compound & symmetry & case & theory & result & measured \\
\hline
trigonal gallium bismuth oxide (GaBiO$_4$) & P3$_1$21, No. 152 & ε$_{biax}$ = +3% in the (0001) plane & PBE & electron effective mass m* 0.43 m_e & - \\
Co2InCu & Cm & on the lattice of Co2AgCu & PBEsol & mean NN distance 2.461 Å; average distance from the In site to its 12 nearest neighbors 2.629 Å & - \\
hexagonal boron nitride & - & ε$_{biax}$ = +1% in the (0001) plane & LDA (VWN) & computed energy gap 3.3 eV & unstrained BN (hexagonal, P63/mmc): band gap = 6.0 eV (direct) \\
HgZnSSe & P3m1 & +0.8% biaxial strain in the (0001) plane & PET-MAD-S 1.6 (machine-learned potential) & mean atomic volume 25 Å^3/atom & - \\